Computed values

| formula | symmetry | case | functional | remark | magnetic moment per atom [μ_B/atom] |
|---|---|---|---|---|---|
| Fe9Ge | C2/m | - | r²SCAN | - | 2.29 |
| ordered Al3Mo0.5W0.5Co2 | I4/mmm | - | r²SCAN | - | 0.17 |
| AgMnInTe3 | P1 | - | PBEsol | - | 0.00 |
| D03 Fe3Ga | - | - | HISS | - | 2.23 |
| Hf2VS2Se3Te | Cm | - | LDA | - | 0.14 |
| rhombohedral NiF3 | R-3c | - | rMS-RPBEl | - | 0.25 |
| TiMn2Ga | Fm-3m | -1.2% biaxial strain in the (001) plane | PBEsol | - | 0.73 |
| Cr6PdPtN2 | Fm-3m | +6.75% shear strain between [001] and [110] | r²SCAN | doubtful: two programs disagree under PBEsol | 0.00 |
| MoBr3 | C2/m | on the lattice of MoCl3 | vdW-DF-cx | - | 0.00 |
| BaSr2NiS4 | C2/c | - | HSE06 | not the ground state | 0.25 |
| Ni3Au3Ag2 | Fmm2 | - | HISS | doubtful: the cell isn't fully relaxed | 0.25 |
| Ca3FeCu2O6 | C2/m | - | r²SCAN | - | 0.29 |